{"compound": "TiNbWAl", "space_group": "P4mm", "system": "at 7.5 GPa", "method": "revTPSS", "density of electronic states g(E) within roughly 0.2 eV on either side of the Fermi level [states/eV per atom]": 0.541, "mean carrier speed at the Fermi energy [10⁵ m/s]": 2.945}
{"compound": "AgY2", "space_group": "P4/mmm", "system": "constrained to the MgY2 lattice", "method": "HSEsol+SOC", "density of electronic states g(E) within roughly 0.2 eV on either side of the Fermi level [states/eV per atom]": 1.039}
{"compound": "gamma′-Pt3Al", "system": "(110) biaxial strain, ε = +1.6%", "method": "r2SCAN-L", "density of electronic states g(E) within roughly 0.2 eV on either side of the Fermi level [states/eV per atom]": 0.737, "mean carrier speed at the Fermi energy [10⁵ m/s]": 3.776, "E(ε) − E(0) [meV atom⁻¹]": 8.981, "mean in-plane normal stress in the tension-positive convention [GPa]": 5.690}
{"compound": "Mo2Cr3Fe", "space_group": "R-3m", "system": "at 4 GPa", "method": "SCAN", "density of electronic states g(E) within roughly 0.2 eV on either side of the Fermi level [states/eV per atom]": 1.275}
{"compound": "CaCuAsN", "space_group": "P4/nmm", "method": "DFT-PBEsol", "density of electronic states g(E) within roughly 0.2 eV on either side of the Fermi level [states/eV per atom]": 0.201, "polycrystalline shear modulus in the Voigt-Reuss-Hill approximation [GPa]": 44.22, "Hill Young's modulus E_H [GPa]": 114.7, "second-order elastic constant C11 [GPa]": 137.9, "second-order elastic constant C12 [GPa]": 56.33, "second-order elastic constant C13 [GPa]": 66.99}
{"compound": "TaNbCu3Al3", "space_group": "P4mm", "system": "(001) biaxial strain, ε = +1.5%", "method": "HSEsol", "density of electronic states g(E) within roughly 0.2 eV on either side of the Fermi level [states/eV per atom]": 0.352, "E(ε) − E(0) [meV atom⁻¹]": 4.580, "mean in-plane normal stress in the tension-positive convention [GPa]": 3.212}
{"compound": "NbAg2Cu", "space_group": "P4/mmm", "system": "on the lattice of NbRu2Cu", "method": "SOGGA", "remark": "doubtful: a missing or small moment may come from starting with too little spin, or none", "density of electronic states g(E) within roughly 0.2 eV on either side of the Fermi level [states/eV per atom]": 1.728, "mean carrier speed at the Fermi energy [10⁵ m/s]": 1.991}
{"compound": "Pb2CuS3", "space_group": "Immm", "method": "DFT-PBEsol", "density of electronic states g(E) within roughly 0.2 eV on either side of the Fermi level [states/eV per atom]": 0.182, "polycrystalline shear modulus in the Voigt-Reuss-Hill approximation [GPa]": 27.49, "Hill Young's modulus E_H [GPa]": 71.71, "polycrystalline Poisson's ratio ν (Hill average)": 0.304, "longitudinal wave speed c_L in a polycrystal [km/s]": 3.696, "S-wave velocity of the polycrystalline material [km/s]": 1.960}
{"compound": "B1 ScSe", "method": "MS-PBEl", "density of electronic states g(E) within roughly 0.2 eV on either side of the Fermi level [states/eV per atom]": 0.608, "mean carrier speed at the Fermi energy [10⁵ m/s]": 6.680, "energy relative to the P63/mmc phase [meV atom⁻¹]": 38.22}
{"compound": "VMnGa", "space_group": "I4mm", "method": "DFT-PBEsol", "density of electronic states g(E) within roughly 0.2 eV on either side of the Fermi level [states/eV per atom]": 1.047, "mean carrier speed at the Fermi energy [10⁵ m/s]": 2.094}
{"compound": "VTi2SiC4", "space_group": "P3m1", "system": "constrained to the WTi2SiC4 lattice", "method": "DFT (r2SCAN)", "density of electronic states g(E) within roughly 0.2 eV on either side of the Fermi level [states/eV per atom]": 0.417}
{"compound": "LaPtGe3", "space_group": "I4mm", "system": "+3% [001] uniaxial strain", "method": "DFT-PBEsol", "density of electronic states g(E) within roughly 0.2 eV on either side of the Fermi level [states/eV per atom]": 0.265, "E(ε) − E(0) [meV atom⁻¹]": 5.916, "axial stress under uniaxial loading (tensile positive) [GPa]": 3.165}